DFT results

Within DFT (r2SCAN), a (010) slab of orthorhombic ordered Cd0.6Zn0.4Se0.2Te0.8 in Imm2, orthorhombic (t_film = 8.8 Å) is found to have a surface formation energy of 0.3 J/m².
tetragonal WNi3Ga2 in P4/mmm, tetragonal was studied in DFT (r2SCAN), where its density of states within about 0.4 eV of the Fermi energy equals 0.631 states/eV per atom.
A (110) slab of monoclinic PdAu2Sn4 in C2/m, monoclinic (t_film = 7.8 Å) was studied in r2SCAN+D3(BJ)-ATM, where its workfunction equals 4.4 eV.
The (010) surface of Sc5ZrP6 in C2/m (11.1 Å film) was studied in hybrid DFT (HSE06), where its calculated band gap Eg equals 0.0 eV.
A (110) slab of cubic Ra2LuMoO6 in Fm-3m, cubic (t_film = 5.9 Å) was studied in r2SCAN+D3(BJ), where its surface formation energy equals 1.5 J/m².
Within hybrid DFT (HSE06), Pb substituting for Ag in tetragonal CsAgO in I4/mmm, tetragonal (1 of 12 replaced) is found to have an a-axis lattice constant of 10.51 angstrom, a lattice constant c of 6.166 angstrom, an average nearest-neighbor distance at the 2-coordinate dopant site of 2.180 angstrom and a ΔV_atom/V_atom of 1.989 %.
The (110) surface of Ti2WNi in P4/mmm (10.9 Å film) was studied in TM (remark: doubtful: it includes the strain energy of another functional's geometry), where its surface formation energy equals 2.7 J/m².
Within DFT (LDA), a (11-20) slab of rhombohedral CaPtAl2 in R3m, rhombohedral (t_film = 8.6 Å) is found to have a calculated band gap Eg of 0.0 eV.
Within PET-OMat-S (machine-learned potential), Ta substituting for W (site 1 of 2) in tetragonal MgW4Ir5 in P4/mmm, tetragonal (1 of 16 replaced) is found to have a substitutional energy of -0.6 eV.
A (10-10) slab of hexagonal SmAgPb in P63mc, hexagonal (t_film = 4.2 Å) was studied in PBEsol+SOC, where its surface formation energy equals 0.9 J/m².
Within r2SCAN+rVV10, a (001) slab of γ-manganese(IV) oxide in C2/m, monoclinic (t_film = 10.5 Å) (remark: not the ground state) is found to have a largest on-site spin moment of 2.683 μB.
cubic Ba3SiS5 in P-43m, cubic was studied in TASK, where its energy at which optical absorption first reaches 10 per micrometre equals 4.841 eV, its reflectance R at λ = 589 nm equals 10.79 %, its n at 589 nm equals 1.979, its absorption index k at 589 nm equals 0.000, its n at 193 nm equals 2.673 and its absorption index k at 193 nm equals 0.471.
A thin (10-10)-oriented layer of Mg3Y3Zn2Al (≈13-Å-thick layer with the outermost Y substituted by La, indices in the ordered crystal's lattice basis) was studied in DFT (r2SCAN), where its density of states within about 0.2 eV of the Fermi energy equals 0.538 states/eV per atom.
The (100) surface of Ba4Sr2Ca3 in C2/m (9.4 Å film) was studied in r2SCAN+SOC (remark: doubtful: it includes the strain energy of another functional's geometry), where its surface formation energy equals 0.4 J/m².
orthorhombic ordered Al0.5In1.5O3 in Imm2, orthorhombic was studied in HSEsol, where its conduction-band effective mass equals 0.25 m₀.
cubic LiMn3Pt4Sn4 in P-43m, cubic was studied in SevenNet-l3i5 (machine-learned potential), where its bulk modulus equals 91 GPa.
Within hybrid DFT (HSE06), the (11-20) surface of YSeF in P63/mmc (5.9 Å film) is found to have a calculated minimum direct energy gap of 3.141 eV.
hexagonal Ta6FeGa2 in P-62m, hexagonal was studied in LAK (remark: doubtful: it includes the strain energy of another functional's geometry), where its formation energy per atom equals -0.1 eV/atom.
Within DFT (PBEsol), a neutral Al vacancy (site 3 of 4) in trigonal aluminium in P31m, trigonal (54-site supercell, all Δμ = 0 relative to the elemental phases) is found to have a formation energy of 0.8 eV.
CuZnBi in F-43m was studied in HSE12s, where its density of states within about 0.4 eV of the Fermi energy equals 0.257 states/eV per atom.
A (11-20) slab of rhombohedral ordered Cd0.5Zn0.5S0.75Te0.25 in R3m, rhombohedral (t_film = 4.0 Å) was studied in N12-SX, where its calculated band gap Eg equals 3.4 eV.
A (110) slab of tetragonal Mg4ScZn5 in P4/mmm, tetragonal (t_film = 6.9 Å) was studied in PET-OMat-S (machine-learned potential) (remark: doubtful: the cells may differ in a second way, such as a distortion that only some of them made, so their differences needn't come from the stated change), where its surface formation energy equals 0.7 J/m².
A (11-20) slab of hexagonal YCuSi in P63/mmc, hexagonal (t_film = 10.2 Å) was studied in TASK, where its workfunction equals 3.5 eV.
Within MACE-MPA-0 (machine-learned potential), monoclinic AuSn4Sb2 in C2/m, monoclinic is found to have a volume of 30 Å³/atom.
A neutral Hg-on-Mg antisite in monoclinic MgHg2STe2 in Cm, monoclinic (supercell size: 36 atoms) was studied in hybrid DFT (HSE06), where its calculated maximum gap around the Fermi energy equals 0.704 eV and its calculated occupied-unoccupied gap equals 0.704 eV.
SrPtAuSn2 in P4/nmm was studied in DFT (PBEsol) (remark: without LO-TO splitting), where its ω_max(Γ) equals 187 cm-1.
Within MACE-MPA-0 (machine-learned potential), a (110) slab of orthorhombic RuFeIr4 in Pmmm, orthorhombic (t_film = 8.7 Å) is found to have a surface formation energy of 2.4 J/m².
Within hybrid DFT (HSE06), a neutral S vacancy in Be2Zn4SSe5 in P3m1 (48-atom cell, from the pure elements) is found to have a formation energy of 4.2 eV.
SrTcO3 in C2/m was studied in hybrid DFT (HSE06), where its a-axis lattice constant equals 12.60 angstrom, its cell length b equals 5.786 angstrom, its lattice constant c equals 4.240 angstrom, its ρ equals 5.178 g/cc, its mean NN distance equals 2.001 angstrom and its ∠(a, c) of the conventional cell equals 104.3 degrees.
A (100) slab of monoclinic Ca2Rh2Zn in C2/c, monoclinic (t_film = 14.1 Å) was studied in hybrid DFT (HSE06), where its workfunction equals 3.0 eV.
Within DFT (PBEsol), Cl substituting for O (site 2 of 3) in alpha-BaZrP2O8 (1 of 32 replaced) is found to have a total spin moment ms of the cell of 1 μB and a largest on-site spin moment of 0.136 μB.
A neutral Mg monovacancy (next to 12 Mg) in cubic Mg7In in Fm-3m, cubic (supercell size: 64 atoms) was studied in hybrid DFT (HSE06), where its density of states within about 0.4 eV of the Fermi energy equals 0.374 states/eV per atom.